Calculated properties

## HfZrTi2N4 (Cmmm)
PET-OMAD-S (machine-learned potential) results
compression modulus: 265 GPa

## Li2Cd2PSb (R3m)
PBEsol results
compression modulus: 50 GPa

## YZr2Rh2Pt (#139)
r2SCAN results
compression modulus: 140 GPa

## SrMoIr (#129)
HSE12s results
compression modulus: 77 GPa

## Ti2NbCN2 (#44)
PET-OMAD-S (machine-learned potential) results
compression modulus: 259 GPa

## Bi2S2Se (#166)
rev-vdW-DF2 results
compression modulus: 40 GPa

## SrPdCl4 (I4/mcm)
HSEsol results
compression modulus: 41 GPa

## La3GeS2 (#164)
PET-OMAD-S (machine-learned potential) results
compression modulus: 71 GPa

## Hf2GaN (#194)
PBEsol results
compression modulus: 172 GPa

## ordered Cd0.125Zn0.875S0.625Se0.375 (#156)
PBEsol results
compression modulus: 70 GPa

## CsKScBiS4 (P2/m)
PBEsol results
compression modulus: 47 GPa

## MgRh2Si (#225)
r2SCAN results
compression modulus: 203 GPa

## ordered Hf0.75Zr0.25O2 (#1)
PBEsol results
compression modulus: 193 GPa

## ordered Sc0.5In0.25Al0.25N (#6)
MACE-MPA-0 (machine-learned potential) results
compression modulus: 128 GPa

## Ti2Mo2Ru (I4/mmm)
PBEsol results
compression modulus: 222 GPa

## Cu3AgGe2S4Te2 (P1)
MACE-MPA-0 (machine-learned potential) results
compression modulus: 50 GPa

## MgNiPdAl (I4/mmm)
PBEsol results
compression modulus: 123 GPa

## Sc2O3 (R-3)
PBEsol results
compression modulus: 150 GPa
expt.: Sc2O3 (Ia-3): bulk modulus 154 GPa

## V3Mo3Sn2 (#155)
PBEsol results
compression modulus: 209 GPa

## BiSbTe3 (#11)
PBEsol results
compression modulus: 23 GPa

## ordered W0.5Mo0.5Rh (#123)
r2SCAN results
compression modulus: 303 GPa

## AgCuGa2Se4 (#121)
BEEF-vdW results
compression modulus: 50 GPa

## CsTl2InBr4 (P2/m)
PET-MAD-S 1.6 (machine-learned potential) results
compression modulus: 17 GPa

## B3PAsSb (Cm)
PBEsol results
compression modulus: 135 GPa

## VTiGe (#189)
MACE-MPA-0 (machine-learned potential) results
compression modulus: 156 GPa

## Sr2AlO4 (#139)
HSE12s results
compression modulus: 125 GPa

## ordered InP0.25Sb0.75 (#160)
PBEsol results
compression modulus: 47 GPa

## ordered In0.25Al0.75P0.25Sb0.75 (#160)
PBEsol results
compression modulus: 56 GPa

## SrCaAgBi (#216)
LDA results
compression modulus: 44 GPa

## LaHgHfSb3 (#11)
PBEsol results
compression modulus: 65 GPa

## Pt7Au (#225)
PBEsol results
compression modulus: 272 GPa

## MgScCuSn (#216)
SOGGA11 results
compression modulus: 62 GPa